{"formula": "Mg2AgZn(110) surface", "sg": "Fm-3m, #225", "case": "14.1-Å-thick slab", "xc": "PBE+D3(BJ)", "remark": "doubtful: it includes the strain energy of another functional's geometry", "γ_surf [J m-2]": 1.1}